{"formula": "cubic HoMg(111) grown on rhombohedral Al2O3(0001)", "xc": "r2SCAN+rVV10", "remark": "this method failed a lab check: work of separation", "separation work [J/m²]": 2.28}
{"formula": "cubic TiIr3(100) grown on TiSi2(010) [Cmcm]", "xc": "r2SCAN+rVV10", "separation work [J/m²]": 5.43, "closest atomic contact across the interface [Å]": 2.32, "ΔΦ (film relative to the substrate) [eV]": -0.13}
{"formula": "Fd-3m Gd2Ti2O7(110) on Fm-3m PbS(110)", "xc": "r2SCAN+rVV10", "separation work [J/m²]": 0.54, "closest atomic contact across the interface [Å]": 2.38, "interface dipole barrier [eV]": -1.45}
{"formula": "rhombohedral ZnSnF6(01-12) grown on hexagonal MoS2(0001)", "xc": "r2SCAN+rVV10", "separation work [J/m²]": 0.20, "closest atomic contact across the interface [Å]": 2.89, "interface dipole barrier [eV]": 0.17}
{"formula": "F-43m CdTe(110) on P21/m HfSe3(001)", "xc": "r2SCAN+rVV10", "separation work [J/m²]": 0.21, "closest atomic contact across the interface [Å]": 3.80, "interface dipole barrier [eV]": 0.09}
{"formula": "cubic PdCu3(100) grown on hexagonal SrAg5(11-21)", "xc": "r2SCAN+rVV10", "separation work [J/m²]": 2.55, "closest atomic contact across the interface [Å]": 2.59, "ΔΦ (film relative to the substrate) [eV]": 1.25}
{"formula": "Cd(0001) on Ti-ended Ti5Si3(0001) (Mn5Si3 structure)", "xc": "r2SCAN+rVV10", "ideal work of separation (W_sep) [J/m²]": 2.45, "min(W_sep, 2γ_metal) [J/m²]": 0.92, "contact angle θ [°]": 0, "interfacial distance [Å]": 1.81}
{"formula": "orthorhombic AuSn4(010) grown on cubic TmMg(111)", "xc": "r2SCAN+rVV10", "separation work [J/m²]": 2.69, "closest atomic contact across the interface [Å]": 2.66, "ΔΦ (film relative to the substrate) [eV]": 1.30}
{"formula": "orthorhombic Nb3B4(001) grown on orthorhombic YF3(010)", "xc": "r2SCAN+rVV10", "remark": "this method failed a lab check: work of separation", "separation work [J/m²]": 1.08}
{"formula": "rhombohedral AgScO2(01-12) grown on rhombohedral KLaTe2(01-12)", "xc": "r2SCAN+rVV10", "separation work [J/m²]": 0.72, "closest atomic contact across the interface [Å]": 2.18, "interface dipole barrier [eV]": -1.20}
{"formula": "tetragonal Pd4Se(100) grown on rhombohedral CaPdF6(01-12)", "xc": "r2SCAN+rVV10", "remark": "this method failed a lab check: work of separation", "separation work [J/m²]": 1.53}
{"formula": "Au(001) on an orthorhombic perovskite-type NaTaO3(120) substrate", "xc": "r2SCAN+rVV10", "remark": "this method failed a lab check: a work of adhesion's change between two substrates", "ideal work of separation (W_sep) [J/m²]": 0.50, "min(W_sep, 2γ_metal) [J/m²]": 0.50, "contact angle θ [°]": 130}
{"formula": "rhombohedral HgIn(01-12) grown on cubic ScAs(100)", "xc": "r2SCAN+rVV10", "separation work [J/m²]": 0.81, "closest atomic contact across the interface [Å]": 2.83, "ΔΦ (film relative to the substrate) [eV]": -0.28}
{"formula": "Pt(001) on a Si-terminated X1 oxyorthosilicate-type La2SiO5(010) substrate", "xc": "r2SCAN+rVV10", "remark": "this method failed a lab check: a work of adhesion's change between two substrates", "ideal work of separation (W_sep) [J/m²]": 1.07, "min(W_sep, 2γ_metal) [J/m²]": 1.07, "contact angle θ [°]": 125}
{"formula": "orthorhombic PbZrO3(001) grown on tetragonal Cu2HgSiTe4(001)", "xc": "r2SCAN+rVV10", "separation work [J/m²]": 0.76, "closest atomic contact across the interface [Å]": 1.91, "interface dipole barrier [eV]": -0.28}
{"formula": "two-layer ScPS4 slab", "xc": "r2SCAN+rVV10", "remark": "this method failed a lab check: work of separation", "interfacial work of separation [J/m²]": 0.231}
{"formula": "hexagonal WC(11-20) grown on trigonal ZrS2(0001)", "xc": "r2SCAN+rVV10", "remark": "this method failed a lab check: work of separation", "separation work [J/m²]": 1.24}
{"formula": "tetragonal Nb3Si2(111) grown on orthorhombic CuSbS2(100)", "xc": "r2SCAN+rVV10", "remark": "this method failed a lab check: work of separation", "separation work [J/m²]": 2.48}
{"formula": "rhombohedral SrSn2As2(0001) grown on tetragonal CuPN2(110)", "xc": "r2SCAN+rVV10", "remark": "this method failed a lab check: work of separation", "separation work [J/m²]": 0.93}
{"formula": "I4/mcm Mo5Si3(110) on Pmmn TaNi3(100)", "xc": "r2SCAN+rVV10", "separation work [J/m²]": 4.55, "closest atomic contact across the interface [Å]": 2.27, "ΔΦ (film relative to the substrate) [eV]": -0.49}
{"formula": "tetragonal Ga2AsP(100) [zincblende (110)] grown on tetragonal Bi2O2Se(103)", "xc": "r2SCAN+rVV10", "separation work [J/m²]": 0.79, "closest atomic contact across the interface [Å]": 1.65, "interface dipole barrier [eV]": 0.78}
{"formula": "cubic CoAl(110) grown on cubic Ba2MgWO6(110)", "xc": "r2SCAN+rVV10", "remark": "this method failed a lab check: work of separation", "separation work [J/m²]": 1.41}
{"formula": "Pnma BaSi2O5(100) on Pnnm InS(010)", "xc": "r2SCAN+rVV10", "separation work [J/m²]": 0.24, "closest atomic contact across the interface [Å]": 3.37, "interface dipole barrier [eV]": -0.41}
{"formula": "cubic CoSi(100) grown on cubic NbN(100)", "xc": "r2SCAN+rVV10", "separation work [J/m²]": 2.73, "closest atomic contact across the interface [Å]": 2.10, "ΔΦ (film relative to the substrate) [eV]": 1.50}